First-principles data

Formula & Case & Theory & Remark & Result \\
\hline
Ti diffusion along the Σ3 (110) twist grain boundary in bcc Mo & - & DFT-r2SCAN & this method missed its lab check & E_a along [1-12], with any defect formation energy included 4.01 eV; E_a along [1-1-1], with any defect formation energy included 3.72 eV; minimum activation energy over directions, referenced to bulk diffusion -0.83 eV; effective boundary activation energy with segregation, Q_gb + E_seg, minus the bulk activation energy (lowest-Q direction) -0.68 eV \\
S diffusing along the (11-22)[1-100] STGB of hcp Ru & - & RPBE & the same calculation in r2SCAN missed its lab check & E_a along [1-100], with any defect formation energy included 2.54 eV; E_a along [11-2-3], with any defect formation energy included 1.96 eV; minimum activation energy over directions, referenced to bulk diffusion -0.81 eV; effective boundary activation energy with segregation, Q_gb + E_seg, minus the bulk activation energy (lowest-Q direction) -1.62 eV \\
intragranular diffusion of Ge in bulk Cu & - & RPBE & the same calculation in r2SCAN missed its lab check & Arrhenius activation energy for diffusion, including any point-defect formation term 1.52 eV \\
P diffusion along the Σ3(111)[1-10] symmetric tilt GB in fcc Ir & - & DFT-PBEsol & the same calculation in r2SCAN missed its lab check & E_a along [1-10], with any defect formation energy included 2.33 eV; E_a along [11-2], with any defect formation energy included 2.33 eV; minimum activation energy over directions, referenced to bulk diffusion -0.25 eV; effective boundary activation energy with segregation, Q_gb + E_seg, minus the bulk activation energy (lowest-Q direction) -0.45 eV \\
N diffusion along the coincidence interface of Ru(0001) with N-terminated WC-type TaN(0001) & matched at 16:13 surface cells, rotated by 13.9°, TaN strained by 2.2% and 2.2% & RPBE & the same calculation in r2SCAN missed its lab check; an idealized interface; some host atoms leave their sites in the lowest form & E_a along [2-1-10], with any defect formation energy included 1.47 eV; E_a along [01-10], with any defect formation energy included 1.47 eV; minimum activation energy over directions, referenced to bulk diffusion 0.59 eV; effective boundary activation energy with segregation, Q_gb + E_seg, minus the bulk activation energy (lowest-Q direction) -0.25 eV \\
Co diffusion along the coincidence interface of Ru(0001) with Si-terminated 3C-SiC(111) & matched at 4:3 surface cells, rotated by 30°, SiC strained by 1.4% and 1.4% & DFT-PBEsol & the same calculation in r2SCAN missed its lab check; an idealized interface & E_a along [2-1-10], with any defect formation energy included 3.09 eV; E_a along [01-10], with any defect formation energy included 3.09 eV; minimum activation energy over directions, referenced to bulk diffusion -2.10 eV; effective boundary activation energy with segregation, Q_gb + E_seg, minus the bulk activation energy (lowest-Q direction) -2.42 eV \\
O diffusion along the coincidence interface of Cu(111) with C-terminated 3C-SiC(-1-1-1) & periodic interface cell with 13:9 surface cells, 13.9° between the lattices, SiC strain -1.4% × -1.4% & DFT-r2SCAN & this method missed its lab check; an idealized interface & E_a along [-101], with any defect formation energy included 1.49 eV; E_a along [1-21], with any defect formation energy included 1.49 eV; minimum activation energy over directions, referenced to bulk diffusion 0.90 eV; effective boundary activation energy with segregation, Q_gb + E_seg, minus the bulk activation energy (lowest-Q direction) -0.13 eV \\
S diffusion along the Σ11 (113)[1-10] symmetric tilt grain boundary in fcc Au & - & DFT-PBEsol & the same calculation in r2SCAN missed its lab check & E_a along [1-10], with any defect formation energy included 0.84 eV; E_a along [33-2], with any defect formation energy included 0.99 eV; minimum activation energy over directions, referenced to bulk diffusion -0.07 eV; effective boundary activation energy with segregation, Q_gb + E_seg, minus the bulk activation energy (lowest-Q direction) -0.40 eV \\
diffusion of B along the coincidence interface between Ir(111) and Ti-terminated TiN(111) & periodic interface cell with 16:13 surface cells, 13.9° between the lattices, TiN strain 0.8% × 0.8% & RPBE & the same calculation in r2SCAN missed its lab check; an idealized interface & E_a along [-101], with any defect formation energy included 2.14 eV; E_a along [1-21], with any defect formation energy included 2.14 eV; minimum activation energy over directions, referenced to bulk diffusion -0.12 eV; effective boundary activation energy with segregation, Q_gb + E_seg, minus the bulk activation energy (lowest-Q direction) -0.88 eV \\
intragranular diffusion of F in bulk W & - & DFT-r2SCAN & this method missed its lab check & Arrhenius activation energy for diffusion, including any point-defect formation term 0.96 eV \\
Ar diffusion along the Σ11 (113)[1-10] symmetric tilt grain boundary in fcc Rh & - & DFT-PBEsol & the same calculation in r2SCAN missed its lab check & E_a along [1-10], with any defect formation energy included 2.49 eV; E_a along [33-2], with any defect formation energy included 3.13 eV; minimum activation energy over directions, referenced to bulk diffusion -0.62 eV; effective boundary activation energy with segregation, Q_gb + E_seg, minus the bulk activation energy (lowest-Q direction) -1.48 eV \\
Ge diffusion along the coincidence interface of Ru(0001) with Ti-terminated TiN(111) & periodic interface cell with 16:13 surface cells, 13.9° between the lattices, TiN strain 0.3% × 0.3% & DFT-r2SCAN & this method missed its lab check; an idealized interface & E_a along [2-1-10], with any defect formation energy included 3.59 eV; E_a along [01-10], with any defect formation energy included 3.59 eV; minimum activation energy over directions, referenced to bulk diffusion -0.86 eV; effective boundary activation energy with segregation, Q_gb + E_seg, minus the bulk activation energy (lowest-Q direction) -1.55 eV \\